DFT results

rhombohedral CsLuSeTe (#160) by optB88-vdW -> calculated minimum direct energy gap 1.793 eV
Al2PSb (Pmc21), +0.5% biaxial strain in the (001) plane by HSE06 -> calculated minimum direct energy gap 1.448 eV